{"compound": "thorium iridium selenide Th₃IrSe₂", "space_group": "No. 12", "method": "r2SCAN meta-GGA", "shear elastic modulus [GPa]": 37, "elastic modulus [GPa]": 96}